## SnSeS in No. 164
rev-vdW-DF2 results
hole mass (harmonic mean over directions): 0.618 m_e